DFT results

Li2CoMnO4 (space group P2/c) | DFT (r2SCAN) | magnetization M: 0.0 μB/atom
FeNiB2 (space group Amm2), -1% [010] uniaxial strain | vdW-DF-C09 | magnetization M: 0.2 μB/atom
FeCr2S2Se2 (space group C2/m), -1.6% biaxial strain in the (001) plane | vdW-DF-C09 | magnetization M: 0.3 μB/atom
Y2CoTiO6 (space group Fm-3m) | DFT (r2SCAN) | magnetization M: 0.1 μB/atom
Mn3TeO6 (space group R-3) | DFT (PBE) (remark: not the ground state) | magnetization M: 1.5 μB/atom
Li2NiO2F (space group C2/m) | PBE+U | magnetization M: 0.2 μB/atom
MnFeCo3Ni3 (space group P-4m2), -3% biaxial strain in the (001) plane | DFT (r2SCAN) | magnetization M: 1.7 μB/atom
Nd2PdO4 (space group I4/mmm) | DFT (PBEsol) | magnetization M: 0.8 μB/atom
MnSnNAs (space group P3m1) | DFT (PBEsol) | magnetization M: 0.7 μB/atom
WFe (space group Cmmm), -2% [001] uniaxial strain | DFT (PBEsol) | magnetization M: 0.0 μB/atom
B2 iron rhodium, (001) biaxial strain, ε = -3% | DFT (r2SCAN) | magnetization M: 2.2 μB/atom [measured: unstrained FeRh (CsCl-type, Pm-3m): saturation moment per atom 1.85 μB (polycrystal, 52.0 at.% Rh; high-temperature ferromagnetic phase, extrapolated to 0 K, magnetization)]
Cu2TiPd (space group P4/mmm) | DFT (PBEsol) | magnetization M: 0.3 μB/atom